Computed values

1. amorphous Si3N4 with 4.3 NH2 and 4.3 NH per nm², reaction OctSH → C8H17S* + H* (by S-H scission, opening one of the surface's Si-N bonds; OctSH = 1-octanethiol), 2.33 nm² cell, gas at 10 Pa: transition-state theory on r²SCAN+rVV10 (remark: this method missed its lab check on sticking probabilities; its edge-sharing tetrahedra may be unusually reactive; one patch of a glass that a learned potential made; the slab has a lower form; with estimated vibrations) log10 of the first-order pre-exponential factor for reaction of the adsorbed species in s⁻¹ at 250 °C 11.8, log k (base 10, k in s⁻¹) for the surface reaction from the adsorbed state at 250 °C 2.2
2. OH-terminated amorphous HfO$_{2}$ (6.7 OH nm⁻²), reaction O-H* + AlMe2(OiPr) → O-AlMe(OiPr)* + CH4 (AlMe2(OiPr) = isopropoxodimethylaluminium), 1.19 nm² supercell, gas pressure 10 Pa: transition-state theory on r²SCAN+rVV10 (remark: this method missed its lab check on sticking probabilities; includes a rearrangement of the surface; one patch of a glass that a learned potential made; with estimated vibrations) log10 of the first-order pre-exponential factor for reaction of the adsorbed species in s⁻¹ at 250 °C 12.8, log k (base 10, k in s⁻¹) for the surface reaction from the adsorbed state at 250 °C 5.0
3. bare Ru(0001), reaction Hf(NMe2)4 → Hf(NMe2)3* + NMe2* (Hf(NMe2)4 = tetrakis(dimethylamido)hafnium) at a full inhibitor layer of butanethiol (bound by BuSH → C4H9S* + ½ H2; 5.7 per nm²), 1.57 nm² cell, gas at 10 Pa: transition-state theory on r²SCAN+rVV10 (remark: not checked against measurements; a surface atom is drawn up, over an unknown barrier; from a constrained structure, not a true saddle; with estimated vibrations) log10 of the first-order pre-exponential factor for reaction of the adsorbed species in s⁻¹ at 250 °C 8.6, log k (base 10, k in s⁻¹) for the surface reaction from the adsorbed state at 250 °C -57.7
4. methylated amorphous SiO2 (a model of SiOCH), with 2.8 Si-CH3 and 1.4 OH per nm², reaction iPrOH → OiPr* + H* (by O-H scission, opening one of the surface's Si-O bonds; iPrOH = isopropanol), 1.45 nm² cell, gas at 10 Pa: transition-state theory on r²SCAN+rVV10 (remark: this method missed its lab check on sticking probabilities; one patch of a glass that a learned potential made; the slab may have a lower form; with estimated vibrations) log10 of the first-order pre-exponential factor for reaction of the adsorbed species in s⁻¹ at 250 °C 11.5, log k (base 10, k in s⁻¹) for the surface reaction from the adsorbed state at 250 °C -1.9
5. OH-terminated amorphous Al$_{2}$O$_{3}$ (7.2 OH nm⁻²), reaction O-H* + Hf(NMe2)4 → O-Hf(NMe2)3* + HNMe2 (Hf(NMe2)4 = tetrakis(dimethylamido)hafnium) at a full inhibitor layer of acetic acid (bound by AcOH + OH* → C2H3O2* + H2O; 5.4 per nm²), less one molecule per cell,, 1.11 nm² supercell, gas pressure 10 Pa: transition-state theory on r²SCAN+rVV10 (remark: not checked against measurements; from a constrained structure, not a true saddle; one patch of a glass that a learned potential made; the reference layer relaxed to a lower form; the slab has a lower form; with estimated vibrations) log10 of the first-order pre-exponential factor for reaction of the adsorbed species in s⁻¹ at 250 °C 13.1, log k (base 10, k in s⁻¹) for the surface reaction from the adsorbed state at 250 °C -8.1
6. bare (110) face of tungsten, reaction Mo(CO)6 → Mo(CO)5* + CO* at a full inhibitor layer of butylphosphonic acid (bound by BuPO3H2 → PC4H10O3* + ½ H2; 5.4 per nm²), 1.48 nm² supercell, gas pressure 10 Pa: transition-state theory on r²SCAN+rVV10 (remark: not checked against measurements; a structure isn't fully relaxed; an inhibitor lifts off the surface, over an unknown barrier; from a constrained structure, not a true saddle; includes a rearrangement of the surface; the inhibitors move aside, over an unknown barrier; with estimated vibrations) log10 of the first-order pre-exponential factor for reaction of the adsorbed species in s⁻¹ at 250 °C 10.0, log k (base 10, k in s⁻¹) for the surface reaction from the adsorbed state at 250 °C -41.4
7. bare (110) face of molybdenum, reaction Mo(CO)6 → Mo(CO)5* + CO* at a full inhibitor layer of HCOOH (bound by HCOOH → CHO2* + ½ H2; 7.2 per nm²), less one molecule per cell,, 1.54 nm² supercell, gas pressure 10 Pa: transition-state theory on r²SCAN+rVV10 (remark: not checked against measurements; from a constrained structure, not a true saddle; the inhibitors move aside, over an unknown barrier; the top may be a constrained point on the way into the layer; with estimated vibrations) log10 of the first-order pre-exponential factor for reaction of the adsorbed species in s⁻¹ at 250 °C 13.1, log k (base 10, k in s⁻¹) for the surface reaction from the adsorbed state at 250 °C -4.2
8. bare (111) face of copper, reaction Si2Cl6 → Si2Cl5* + Cl*, 0.88 nm² supercell, gas pressure 10 Pa: transition-state theory on r²SCAN+rVV10 (remark: this method missed its lab check on sticking probabilities; a lower, reacted state exists) log10 of the first-order pre-exponential factor for reaction of the adsorbed species in s⁻¹ at 250 °C 12.8, log k (base 10, k in s⁻¹) for the surface reaction from the adsorbed state at 250 °C 6.5
9. bare TiN(100) slab, reaction HfCp2Me2 → C12H15Hf* + H* (by C-H scission, with the H going to the surface's N; HfCp2Me2 = bis(cyclopentadienyl)dimethylhafnium), 1.16 nm² supercell, gas pressure 10 Pa: transition-state theory on r²SCAN+rVV10 (remark: this method missed its lab check on sticking probabilities; with estimated vibrations) log10 of the first-order pre-exponential factor for reaction of the adsorbed species in s⁻¹ at 250 °C 12.6, log k (base 10, k in s⁻¹) for the surface reaction from the adsorbed state at 250 °C 3.9
10. amorphous Ta2O5 with 4.7 OH per nm², reaction MoCl5 → MoCl4* + Cl* at a full inhibitor layer of butylphosphonic acid (bound by BuPO3H2 + OH* → PC4H10O3* + H2O; 4.7 per nm²), 1.27 nm² cell, gas at 10 Pa: transition-state theory on r²SCAN+rVV10 (remark: not checked against measurements; from a constrained structure, not a true saddle; one patch of a glass that a learned potential made; the slab has a lower form; with estimated vibrations) log10 of the first-order pre-exponential factor for reaction of the adsorbed species in s⁻¹ at 400 °C 12.8, log k (base 10, k in s⁻¹) for the surface reaction from the adsorbed state at 400 °C -26.9
11. Cu$_{2}$O(100) with a bridging OH density of 5.6 nm⁻², as a model of the native oxide on Cu, reaction [C4H12NSi]* + Ru(tmm)(CO)3 → [C4H12NSi]Ru(tmm)(CO)2* + CO (Ru(tmm)(CO)3 = tricarbonyl(trimethylenemethane)ruthenium) at a full inhibitor layer of bis(dimethylamino)dimethylsilane (bound by SiMe2(NMe2)2 + H* → SiC4H12N* + C2H7N; 1.4 per nm²), less one molecule per cell,, 1.43 nm² supercell, gas pressure 10 Pa: transition-state theory on r²SCAN+rVV10 (remark: not checked against measurements; an unconfirmed saddle; with estimated vibrations) log10 of the first-order pre-exponential factor for reaction of the adsorbed species in s⁻¹ at 250 °C 13.0, log k (base 10, k in s⁻¹) for the surface reaction from the adsorbed state at 250 °C -8.6